Computed values

formula & space group & system & theory & remark & result & lab value \\
\hline
Mo4C15O3N4Cl8 & Amm2 & - & r2SCAN meta-GGA & - & difference in reflectivity between polarization directions at a wavelength of 633 nm 80 points & - \\
BaSrTe2 & R-3m & - & r2SCAN meta-GGA & - & compression modulus 33 GPa & - \\
MgSrBa2Te2S3(10-1) surface & #11 & - & r²SCAN+rVV10 & - & work function Φ 4.3 eV & - \\
SnP & Cmcm & - & r2SCAN meta-GGA & - & magnetic moment per atom 0.0 μ_B/atom & - \\
BiSnAsTe & #160 & - & r2SCAN meta-GGA & - & magnetic moment per atom 0.0 μ_B/atom & - \\
BiNaTe2 & #227 & - & r2SCAN meta-GGA & - & computed band-gap energy 1.6 eV & - \\
Hg11ZnS12 & P1 & (01-2) surface & r2SCAN meta-GGA & - & surface energy per unit area 0.2 J/m^2 & - \\
Sc3Cu2AgSe6(201) surface & #12 & - & r2SCAN meta-GGA & - & surface energy per unit area 0.4 J/m^2 & - \\
Ga2ScCu3O6 & #164 & - & HSE06 hybrid DFT & - & maximum phonon frequency ω_max at Γ (HSE06, no NAC) 769 cm⁻¹; IR intensity of the strongest mode (HSE06) 2339 km/mol per formula unit; volume-normalized sum of all IR mode intensities calculated with HSE06 50.64 km/mol per Å³; strongest IR line intensity normalized to the sum of all IR intensities, calculated with HSE06 33 % & - \\
Zr4MgN6 & #12 & gap: HSE06, wavelength: 248, period: 100, width: 30, height: 150 & Meep, on PBEsol with the gap of HSE06 & - & wire-grid extinction ratio (ER) at λ = 248 nm 60.9 dB; 248 nm transmittance as a wire-grid polarizer 41 % & - \\
Sn2ZnCl6 & #2 & - & Meep, on r²SCAN with the gap of HSE06 & - & wire-grid extinction ratio (ER) at λ = 193 nm 27.0 dB; 193 nm transmittance as a wire-grid polarizer 28 % & - \\
MgLaSb2 & #57 & - & r2SCAN meta-GGA & - & plasma frequency along the a axis 0.29 eV; plasma frequency along the b axis 1.35 eV; plasma frequency along the c axis 5.63 eV; maximum-to-median ratio of the three plasma frequency components, calculated with r2SCAN 4.2 & - \\
Be3MgSe4(102) surface & #121 & - & r²SCAN+rVV10 & - & ionisation energy 6.2 eV & - \\
BaSe2 & #15 & - & r²SCAN+rVV10 & - & shear modulus G 12 GPa; Young's modulus E 32 GPa & - \\
In3AgLa6Te14 & #143 & temperature: 300 & Boltzmann equation in r²SCAN & - & average κL at room temperature (BTE, r2SCAN) 0.50 W/m·K; κ_lat along the lowest-conductivity axis (T = 300 K, BTE, r²SCAN) 0.45 W/m·K; lattice thermal conductivity anisotropy ratio κ_max/κ_min at room temperature (BTE, r2SCAN) 1.17; mean relative phonon linewidth at room temperature (r2SCAN) 3.0 %; wave-like tunneling fraction of the lattice thermal conductivity at room temperature calculated with r2SCAN 29 % & - \\
Cu2SiTe3(201) surface & #136 & - & r2SCAN meta-GGA & - & surface energy per unit area 0.3 J/m^2 & - \\
Cd2PCl(211) surface & #122 & - & r²SCAN+rVV10 & - & surface energy per unit area 0.5 J/m^2 & - \\
GaLiO2 & #8 & - & r2SCAN meta-GGA & - & ΔEf -2.2 eV atom⁻¹ & - \\
Ti3Sb4O12 & #220 & - & r2SCAN meta-GGA & - & ρ 4.28 g/cm3; ΔE vs. competing phases 35 meV atom⁻¹; cohesive energy (E_coh) 5.35 eV atom⁻¹ & - \\
InMg2B2 & #166 & spin-orbit: if heavy & isotropic Eliashberg theory in r²SCAN & - & superconducting critical temperature Tc from the isotropic Eliashberg equations 0.4 K & - \\
Hf3SiN & Cmcm & - & r2SCAN meta-GGA & - & ρ 12.13 g/cm3; ΔE vs. competing phases -6 meV atom⁻¹; cohesive energy (E_coh) 6.96 eV atom⁻¹; electronic density of states at the Fermi level N(EF) 0.40 per eV per atom & - \\
NbZrSc2N4 & #166 & - & r2SCAN meta-GGA & - & shear modulus G 171 GPa; Young's modulus E 419 GPa & - \\
NbScPb2O6 & #205 & - & r2SCAN meta-GGA & - & volume per atom 14 Å³/atom & - \\
SnAl4K2Te8 & #75 & - & r2SCAN meta-GGA & - & ρ 4.51 g/cm3; ΔE vs. competing phases 38 meV atom⁻¹; cohesive energy (E_coh) 3.20 eV atom⁻¹ & - \\
CoScB2 & #63 & - & DFT (PBEsol) & - & ρ 5.29 g/cm3; ΔE vs. competing phases 47 meV atom⁻¹; electronic density of states at the Fermi level N(EF) 0.59 per eV per atom & - \\
WP & I41md & (001) surface & r2SCAN meta-GGA & - & surface energy per unit area 1.9 J/m^2 & - \\
Al2CaO4 & #186 & - & r2SCAN meta-GGA & - & ρ 2.00 g/cm3; ΔE vs. competing phases 186 meV atom⁻¹; cohesive energy (E_coh) 6.09 eV atom⁻¹ & Al2CaO4 (P21/c): density = 2.98 g/cm³ \\
Na2BiNbO6 & P21/c & (101) surface & r2SCAN meta-GGA & may be polar & surface energy per unit area 1.3 J/m^2 & - \\
Cs2Te3 & Cmc21 & - & DFT (PBEsol) & - & volume per atom 42 Å³/atom & - \\
BaPd5Sb4 & P4/n & (210) surface & r2SCAN meta-GGA & - & surface energy per unit area 0.5 J/m^2 & - \\
Hf3TeSe5 & P31m & - & r²SCAN+rVV10 & - & shear modulus G 23 GPa; Young's modulus E 56 GPa & - \\
Hf2BAs & P63/mmc & (10-10) surface & r2SCAN meta-GGA & - & work function Φ 4.7 eV & - \\